First-principles data

clean TiN(100), reaction Mo(cht)(CO)3 → C10H7MoO3* + H* (by C-H scission, on the surface's metal atoms; Mo(cht)(CO)3 = tricarbonyl(cycloheptatriene)molybdenum) at a full inhibitor layer of pyridine (bound by pyridine → C5H4N* + ½ H2; 4.5 per nm²), at a gas pressure of 10 Pa, in a 1.78 nm² simulation cell | transition-state theory on optB88-vdW//r2SCAN+rVV10 (remark: not checked against measurements; a higher saddle may lie on the way; its electronic state is in doubt; with estimated vibrations) | Arrhenius activation energy of the reaction from the adsorbed state (250 °C): 3.13 eV | log10 of the rate constant of the reaction from the adsorbed state in s⁻¹ (250 °C): -19.3
W (110), bare, HfCl4 adsorbed on a full inhibitor layer of acetone (bound by acetone → C3H5O* + ½ H2; 4.7 per nm²), at a gas pressure of 10 Pa, in a 1.48 nm² simulation cell | transition-state theory on r2SCAN+rVV10 (remark: not checked against measurements; the adsorbed precursor has a lower state, perhaps behind a barrier; with estimated vibrations) | log10 of the equilibrium fractional coverage by the intact molecule, ignoring reactions (250 °C): -9.0
a-HfO2 with a surface OH coverage of 6.7 per nm², reaction O-[C8H11O2Si]* + HfCp(NMe2)3 → O-Hf(C5H5)(NMe2)2* + [C8H11O2Si]NMe2* (HfCp(NMe2)3 = (cyclopentadienyl)tris(dimethylamido)hafnium) at a full inhibitor layer of trimethoxy(phenyl)silane (bound by SiPh(OMe)3 + H* → SiC8H11O2* + CH4O; 2.5 per nm²), less one molecule per cell,, at a gas pressure of 10 Pa, in a 1.19 nm² simulation cell | transition-state theory on optB88-vdW//r2SCAN+rVV10 (remark: not checked against measurements; an unconfirmed saddle; one patch of a glass that a learned potential made; other bonds change too; the reference layer relaxed to a lower form; with estimated vibrations) | log10 of the rate constant of the reaction from the adsorbed state in s⁻¹ (250 °C): -9.5
Cu (111), bare, reaction Cu(hfac)2 → Cu(hfac)* + hfac* (Cu(hfac)2 = bis(hexafluoroacetylacetonato)copper) at a full inhibitor layer of aniline (bound by aniline → C6H6N* + ½ H2; 5.4 per nm²), at a gas pressure of 10 Pa, in a 1.48 nm² simulation cell | transition-state theory on optB88-vdW//r2SCAN+rVV10 (remark: not checked against measurements; a lower path may exist; an inhibitor lifts off the surface, over an unknown barrier; crowded by its periodic images; from a constrained structure, not a true saddle; includes a rearrangement of the surface; the inhibitors move aside, over an unknown barrier; with estimated vibrations) | log10 of the rate constant of the reaction from the adsorbed state in s⁻¹ (250 °C): -52.8
Ru (0001), bare, HfCl4 adsorbed on a full inhibitor layer of p-toluidine (bound by toluidine → C7H8N* + ½ H2; 1.9 per nm²), less one molecule per cell,, slab cell with a surface area of 1.57 nm² | transition-state theory on rev-vdW-DF2//r2SCAN+rVV10 (remark: not checked against measurements; with estimated vibrations) | Arrhenius activation energy of molecular desorption (250 °C): 2.57 eV | log10 of the rate constant of molecular desorption in s⁻¹ (150 °C): -13.0 | log10 of the rate constant of molecular desorption in s⁻¹ (250 °C): -7.1 | log10 of the rate constant of molecular desorption in s⁻¹ (350 °C): -3.2
a-SiO2 with a surface OH coverage of 4.1 per nm², reaction O-H* + HfCl4 → O-HfCl3* + HCl at a full inhibitor layer of (tert-butyl)(dimethylamino)dimethylsilane (bound by SiMe2(tBu)(NMe2) + H* → SiC6H15* + C2H7N; 2.1 per nm²), at a gas pressure of 10 Pa, in a 1.45 nm² simulation cell | transition-state theory on optB88-vdW//r2SCAN+rVV10 (remark: not checked against measurements; one patch of a glass that a learned potential made; the slab has a lower form; with estimated vibrations) | log10 of the net rate per site in s⁻¹, ignoring competing reactions (150 °C): 0.6 | log10 of the net rate per site in s⁻¹, ignoring competing reactions (250 °C): 0.3 | log10 of the net rate per site in s⁻¹, ignoring competing reactions (350 °C): 0.2
a-MoO3 (4.1 OH nm⁻²), modelling the native oxide of molybdenum, bearing the surface product of O-H* + MoO2Br2 → O-MoO2Br* + HBr, H2 adsorbed, slab cell with a surface area of 1.46 nm² | transition-state theory on HSE06-D3(BJ)//r2SCAN+rVV10 (remark: not checked against measurements; one patch of a glass that a learned potential made; the precursor's own reaction is doubtful) | Arrhenius activation energy of molecular desorption (250 °C): 0.00 eV | log10 of the rate constant of molecular desorption in s⁻¹ (150 °C): 12.0 | log10 of the rate constant of molecular desorption in s⁻¹ (250 °C): 12.1 | log10 of the rate constant of molecular desorption in s⁻¹ (350 °C): 12.1 | log10 of the rate constant of molecular desorption in s⁻¹ (450 °C): 12.0
Rh (111), bare, reaction C4H9S* → C4H9* + S* at a full inhibitor layer of butanethiol (bound by BuSH → C4H9S* + ½ H2; 7.0 per nm²), slab cell with a surface area of 0.99 nm² | transition-state theory on r2SCAN+rVV10 (remark: this method missed its lab check on layers' densities and losses; a lower path may exist; r2SCAN+rVV10's magnetism here may be an artefact; with estimated vibrations) | log10 of the prefactor of the forward reaction in s⁻¹ (250 °C): 12.8 | log10 of the rate constant of the forward reaction in s⁻¹ (250 °C): -1.0
amorphous Al2O3 with 7.2 OH per nm², reaction O-H* + InMe3 → O-InMe2* + CH4 (InMe3 = trimethylindium) at a full inhibitor layer of (dimethylamino)trimethylsilane (bound by SiMe3(NMe2) + H* → SiC3H9* + C2H7N; 2.7 per nm²), less one molecule per cell,, 1.11 nm² cell, gas at 10 Pa | transition-state theory on optB88-vdW//r2SCAN+rVV10 (remark: not checked against measurements; one patch of a glass that a learned potential made; the slab has a lower form; with estimated vibrations) | log10 of the net rate per site in s⁻¹, ignoring competing reactions (150 °C): 3.1 | log10 of the net rate per site in s⁻¹, ignoring competing reactions (250 °C): 2.4 | log10 of the net rate per site in s⁻¹, ignoring competing reactions (350 °C): 1.6
Mo (110), bare, reaction Ru(cymene)(chd) → C16H21Ru* + H* (by C-H scission; Ru(cymene)(chd) = (1,3-cyclohexadiene)(p-cymene)ruthenium), slab cell with a surface area of 1.12 nm² | r2SCAN+rVV10 (remark: crowded by its periodic images) | C-H distance at the transition state (a bond that the reaction breaks): 1.57 Å | lower bound on the transition state's imaginary frequency: 735 cm-1 | zero-point correction to the transition-state energy (relative to the separated reactants): -0.46 eV
pristine cubic TaN(100), distorted, reaction HfCp2Cl2 → Hf(C5H5)Cl2* + C5H5* (HfCp2Cl2 = dichlorobis(cyclopentadienyl)hafnium), slab cell with a surface area of 1.54 nm² | r2SCAN+rVV10 (remark: not checked against measurements; a structure isn't fully relaxed; the ideal slab's distortion is peculiar to this cell) | reaction energy (from the separated reactants to the adsorbed products, with the surface annealed): -2.90 eV
product state of O-H* + Mo(PhEt)2 → O-Mo(PhEt)(PhEt·H)* on a-Ta2O5 at 4.7 OH nm⁻², reaction Mo(PhEt)(PhEt·H)* + H2 → MoH(PhEt)* + PhEt·H2, slab cell with a surface area of 1.27 nm² | HSE06-D3(BJ)//r2SCAN+rVV10 (remark: not checked against measurements; one patch of a glass that a learned potential made; the precursor's own reaction is doubtful; the reference surface isn't in its lowest form; the slab has a lower form; the surface rearranged as it relaxed) | reaction energy (from the separated reactants to the adsorbed products): 0.06 eV | reaction energy (from the separated reactants to the separated products): 0.20 eV | desorption energy of the gaseous product: 0.15 eV
wurtzite CoO(0001) with 5.7 bridging OH per nm² (a model of cobalt's native oxide), reaction Hf(NO3)4 → Hf(NO3)3* + NO3*, 1.40 nm² cell | HSE06-D3(BJ)//r2SCAN+rVV10 (remark: r2SCAN+rVV10 missed its lab check on barriers; a lower path may exist; includes a rearrangement of the surface; the adsorbed molecule has a nearly broken bond) | activation barrier (from the adsorbed state): 0.91 eV